First-principles data

Q: What does HSEsol give for a two-dimensional crystal of monoclinic CdNiCl4 (space group C2/m) (2-layer slab)?
A: The largest spin moment on one atom is 1.690 μB.

Q: What does EAM (force field) give for orthorhombic FeCoNi2 (110) (space group Pmmm) (film thickness 6.0 Å)?
A: The surface energy is 1.7 J/m2.